Calculated properties

When the Ir3 Ru2(1 1 -3) surface [C2/c, monoclinic] is calculated with DFT-r2SCAN, the surface formation energy is 2.88 J/m2.

We ran DFT (LDA) on the Ac4 Ge1 Te3(2 0 1) surface [Cmmm, orthorhombic] and found that its surface formation energy is 0.58 J/m2.

When the (311) surface of Ca6ThO8 [Fm-3m] is calculated with DFT-r2SCAN, the surface formation energy is 0.96 J/m2.

We ran DFT-r2SCAN on the (10-12) surface of MgPdAl [P63/mmc] and found that its surface formation energy is 1.02 J/m2.

When the Ga3 Zn1 Zr2(3 1 -2) surface [Cm, monoclinic] is calculated with DFT-r2SCAN, the surface formation energy is 1.62 J/m2.

We ran DFT-r2SCAN on the Ba2 Pd3(0 2 1) surface [Cmce, orthorhombic] and found that its surface formation energy is 0.67 J/m2.

When the (10-14) surface of Ag16OsTa15O48 [R-3] is calculated with DFT-r2SCAN, the surface formation energy is 1.25 J/m2.

When the Cu1 Ga3 Zr2(3 1 -1) surface [Cm, monoclinic] is calculated with DFT-r2SCAN, the surface formation energy is 1.79 J/m2.

We ran DFT-r2SCAN on the C3 Cr2 V2(0 0 1) surface [C2/m, monoclinic] and found that its surface formation energy is 2.14 J/m2.

When the La2 Te1(0 0 1) surface [I4/mmm, tetragonal] is calculated with r²SCAN+rVV10, the surface formation energy is 0.91 J/m2.

We ran r²SCAN+rVV10 on the (011) surface of PbCuAsS3 [Pmn21] and found that its surface formation energy is 0.47 J/m2.

When the Na3 O12 U4(1 0 0) surface [Im-3, cubic] is calculated with DFT-r2SCAN, the surface formation energy is 0.87 J/m2.

We ran DFT-r2SCAN on the Al1 Ir1 Sc1(1 1 2) surface [Pnma, orthorhombic] and found that its surface formation energy is 1.66 J/m2.

When the Hf1 O8 Sr6(2 1 0) surface [Fm-3m, cubic] is calculated with DFT-r2SCAN, the surface formation energy is 1.06 J/m2.

We ran DFT-r2SCAN on the (114) surface of Fe5SiB2 [I4/mcm] and found that its surface formation energy is 2.45 J/m2.

When the ordered AlSb0.5P0.5(1 1 0) surface [I-42d, tetragonal] is calculated with DFT-r2SCAN, the surface formation energy is 0.79 J/m2.

We ran r²SCAN+rVV10 on the (010) surface of TlAl7Si16O40(O2)4 [P1] and found that its surface formation energy is 0.12 J/m2.

When the (0001) surface of Na3MoCl6 [P-31c] is calculated with r²SCAN+U+rVV10, the surface formation energy is 0.26 J/m2.

We ran DFT-r2SCAN on the (100) surface of La5Al2 [C2/c] and found that its surface formation energy is 0.87 J/m2.

We ran r²SCAN+rVV10 on the Nb3 Sc2 Si3(1 0 0) surface [Amm2, orthorhombic] and found that its surface formation energy is 2.22 J/m2.

We ran DFT-r2SCAN on the magnesium hydride(1 2 1) surface [Pbca, orthorhombic] and found that its surface formation energy is 0.46 J/m2.

We ran r²SCAN+rVV10 on the ordered Mg0.6Hg0.4Se(0 3 1) surface [Imm2, orthorhombic] and found that its surface formation energy is 0.54 J/m2.

When the (011) surface of SmBi3O4Cl4 [Pmm2] is calculated with DFT-r2SCAN, the surface formation energy is 0.52 J/m2.

We ran DFT-r2SCAN on the Cu1 K1 Nd2 S4(1 3 0) surface [Cmcm, orthorhombic] (remark: may be polar) and found that its surface formation energy is 0.69 J/m2.